First-principles data

Crystal & Space group & Method & Bulk modulus [GPa] \\
\hline
tetragonal Ta$_8$Ti & I4/mmm & r2SCAN & 186 \\